Calculated properties

Q: What does HSE06 give for Li2SrSe2(11-20) (space group P-3m1) (12.9 Å film)?
A: The calculated band gap is 3.61 eV.

Q: What does TASK give for a neutral tin monovacancy in Ca6Sn2O (space group Fm-3m) (36-atom cell) (remark: doubtful: the moment doesn't fit the electron count, so bands are partly filled on this k-mesh)?
A: The cell spin magnetic moment is 1.5 μB and the highest spin magnetic moment among all atomic sites is 0.033 μB.

Task: estimate the r2SCAN result for the (100) surface of Y3Rh (space group Pnma) (7.1 Å film).
Answer: E_surf 1.25 J m-2

Task: estimate the r2SCAN result for platinum on the mercury site in stannite Cu2HgGeS4 (1 in 4).
Answer: energy of substitution 0.78 eV

Task: estimate the HSE06 result for Pt7Ni2(11-20) (space group P-31m) (4.7 Å film).
Answer: net magnetization 0.45 μB/atom

Task: estimate the HSE06 result for gallium on the silicon site in LaPd2Al4Si (space group P4/nmm) (1 in 4).
Answer: density of states within about 0.4 eV of the Fermi energy 0.307 states/eV per atom

Q: What does HSE06 give for CrPt7 (space group Fm-3m) (remark: doubtful: the cells may be in different spin or electronic states, so their differences needn't come from the stated change)?
A: The degree of spin polarisation around EF is 12.69 %.

Q: What does r2SCAN-L give for Ta2NbRu(110) (space group Fm-3m) (11.3 Å film)?
A: The density of states within about 0.2 eV of the Fermi energy is 0.860 states/eV per atom.

Task: estimate the r2SCAN result for neutral interstitial helium in Ba2Pt4Ga3Sn (space group P-4m2) (30-atom cell).
Answer: maximum host-atom displacement Δr_max 0.117 Å

Q: What does SevenNet-l3i5+D3(BJ) (machine-learned potential) give for neutral interstitial antimony in B4P3Sb (space group Amm2) (64-atom cell, from the pure elements) (remark: doubtful: a label or description may not fit the structure that was computed)?
A: The defect formation enthalpy ΔHf is 5.84 eV.

Q: What does r2SCAN give for AgInSeSO8 (space group Cm)?
A: The V/N is 14.0 Å3/atom.

When Ti2O3 (R-3c) is measured, the shear modulus is 94.5 GPa.
Q: What does MACE-MPA-0 (machine-learned potential) give for α-Ti2O3?
A: The polycrystalline shear modulus in the Voigt-Reuss-Hill approximation is 48.75 GPa, the Hill Young's modulus EH is 135.7 GPa, the elastic stiffness coefficient c11 is 265.7 GPa, the elastic stiffness coefficient c12 is 181.4 GPa, the elastic stiffness coefficient c13 is 178.6 GPa and the elastic stiffness coefficient c33 is 268.3 GPa.

Experimentally, HfTiO4 (orthorhombic, Pbcn) has an optical gap of 3.42 eV (film, as deposited, indirect allowed transition, XPS Hf:Ti 0.48:0.52, optical absorption).
Q: What does RS-DDH give for a neutral Ti vacancy in HfTiO4 (space group Pnc2) (24-atom cell)?
A: The calculated maximum gap around the Fermi energy is 2.153 eV, the calculated energy separation between the highest filled and lowest empty states is 2.153 eV, the cell spin magnetic moment is 4 μB and the highest spin magnetic moment among all atomic sites is 0.791 μB.

Q: What does SCAN+rVV10 give for the (11-20) surface of Li2MgZnN2 (space group R3m) (8.7 Å film)?
A: The calculated band gap is 1.27 eV.

Task: estimate the HSE12s result for the (10-11) surface of Pt2NiSi4 (space group R-3m) (9.7 Å film) (remark: doubtful: it includes the strain energy of another functional's geometry).
Answer: E_surf 1.15 J m-2

Task: estimate the HSE06 result for SrCa2Ga2 (space group P4/mbm) (remark: doubtful).
Answer: density of states within about 0.2 eV of the Fermi energy 0.414 states/eV per atom

Task: estimate the r2SCAN result for Ba4GeTeBr2 (space group P2/m).
Answer: E_form -1.77 eV per atom

Q: What does optB86b-vdW give for mercury on the arsenic site (site 1 of 2) in monoclinic As2Se3 (1 in 16) (remark: doubtful: it includes the strain energy of another functional's geometry)?
A: The energy of substitution is 1.01 eV.

Task: estimate the r2SCAN result for In2AlPAs2 (space group Pm).
Answer: photon energy at which the absorption coefficient reaches 10 μm⁻¹ 2.322 eV, reflectance (589 nm) 32.74 %, index of refraction n for 589 nm light 3.642, k at 589 nm 0.336, index of refraction n for 193 nm light 1.429 and k at 193 nm 2.603

Q: What does HSE06 give for La4Se3S5 (space group P1)?
A: The E_form is -2.02 eV per atom.

Q: What does HISS give for CaAg4ZnGa2 (space group R-3m)?
A: The calculated band gap is 0.00 eV.

Task: estimate the r2SCAN+rVV10 result for a neutral In vacancy in In2GaAl3Sb6 (space group Pmm2) (48-atom cell) (remark: doubtful).
Answer: cell spin magnetic moment 0.000 μB and highest spin magnetic moment among all atomic sites 0.000 μB

Task: estimate the r2SCAN result for aluminum on the gallium site in Sr4GaSi3 (space group Pmm2) (1 in 4).
Answer: a 4.156 Å, unit-cell parameter b 4.794 Å, unit-cell edge length c 11.53 Å, mean distance between the dopant and its 2 nearest neighbours 2.543 Å and atomic volume change ΔΩ/Ω0 0.492 %

Task: estimate the WC result for a thin film exposing the (11-20) face of Mg4Pt2GaGe (about 11 Å thick (on the ordered crystal's own axes), with Hg for the outermost Mg).
Answer: work function φ 3.90 eV